{"formula": "c-silicon", "case": "Y at a substitutional site (YSi), charge 0, spin 1/2, about C1 symmetry, nucleus: Si with 4 Si at 2.35 to 2.36 Å, 5.33 Å from the atom with the most spin", "xc": "PBEsol on HSE06 geometries", "remark": "sensitive to the k-mesh; the isotropic part lacks core polarization", "²⁹Si isotropic hf coupling (Axx + Ayy + Azz)/3 [MHz]": -19.0, "²⁹Si anisotropic hyperfine parameter b (with A∥ = a + 2b) [MHz]": -1.68}
{"formula": "beta-silicon carbide", "case": "carbon–silicon divacancy (VC–VSi), 3C polytype, charge -1, spin 1/2, about Cs symmetry, nucleus: Si with 4 C at 1.88 to 1.89 Å, 4.62 Å from the atom with the most spin", "xc": "r²SCAN on HSE06 geometries", "remark": "the isotropic part lacks core polarization", "²⁹Si isotropic hf coupling (Axx + Ayy + Azz)/3 [MHz]": -5.47, "²⁹Si anisotropic hyperfine parameter b (with A∥ = a + 2b) [MHz]": -0.95}
{"formula": "quartz (silica)", "sg": "P3₂21, no. 154", "case": "complex of B on the Si site and a H interstitial defect (B_Si–Hᵢ), charge +1, spin 1/2, about C1 symmetry, nucleus: Si with 4 O at 1.59 to 1.71 Å, 1.71 Å from the atom with the most spin", "xc": "r²SCAN on HSE06 geometries", "remark": "HSE06, which gave the structure, may spread the hole too far; the isotropic part lacks core polarization", "²⁹Si isotropic hf coupling (Axx + Ayy + Azz)/3 [MHz]": 21.1, "²⁹Si anisotropic hyperfine parameter b (with A∥ = a + 2b) [MHz]": -0.29}
{"formula": "disilicon dinitride oxide", "sg": "Cmc2₁, no. 36", "case": "Sn on the Si site (SnSi), charge -1, spin 1/2, about C1 symmetry, nucleus: Si with 1 O at 1.64 Å and 3 N at 1.66 to 1.72 Å, 3.09 Å from the atom with the most spin", "xc": "r²SCAN on HSE06 geometries", "remark": "this charge is never the stable one; the isotropic part lacks core polarization", "²⁹Si isotropic hf coupling (Axx + Ayy + Azz)/3 [MHz]": 6.29, "²⁹Si anisotropic hyperfine parameter b (with A∥ = a + 2b) [MHz]": -0.90}
{"formula": "beta-Si3N4", "sg": "P63/m", "case": "S on N's site, charge -2, spin 1/2, on the N site with 3 Si at a mean 1.74 Å, about C1 symmetry, nucleus: Si with 4 N at 1.70 to 1.75 Å, 5.49 Å from the atom with the most spin", "xc": "HSE06", "remark": "this charge is never the stable one; the isotropic part lacks core polarization", "²⁹Si isotropic hf coupling (Axx + Ayy + Azz)/3 [MHz]": -19.5, "²⁹Si anisotropic hyperfine parameter b (with A∥ = a + 2b) [MHz]": -1.09}
{"formula": "hafnium silicate", "sg": "I4₁/amd, no. 141", "case": "Hf monovacancy (VHf), charge -3, spin 1/2, about Cs symmetry, nucleus: Si with 4 O at 1.58 to 1.66 Å, 3.24 Å from the atom with the most spin", "xc": "DD-PBE0 on HSE06 geometries", "remark": "this charge is never the stable one; the isotropic part lacks core polarization", "²⁹Si isotropic hf coupling (Axx + Ayy + Azz)/3 [MHz]": 0.62, "²⁹Si anisotropic hyperfine parameter b (with A∥ = a + 2b) [MHz]": -0.36}